{"compound": "Ga1 Ge1 In1 Te3", "space_group": "I4mm", "system": "+1% (100) biaxial strain", "method": "HSE06", "V/N [A^3/atom]": 28.2}
{"compound": "Cu1 Ga1 Se4 Si1", "space_group": "I-4", "method": "r²SCAN+D3(BJ)", "average ε_∞": 7.473, "directionally averaged long-wavelength refractive index": 2.734}
{"compound": "Bi1 O6 Sb1 Sr1", "space_group": "P312", "method": "LAK", "V/N [A^3/atom]": 15.5}
{"compound": "Rb2InBiI6", "space_group": "R3", "system": "at 2 GPa", "method": "HSE06", "remark": "without LO-TO splitting", "highest optical phonon frequency at Γ [cm⁻¹]": 126}